First-principles data

We ran r²SCAN+rVV10 with HSE06 band edges on MgO2H2(0001) grown on NaF(100) and found that its hole barrier from MgO2H2 into NaF is 1.90 eV and its electron barrier from NaF into MgO2H2 is -0.389 eV.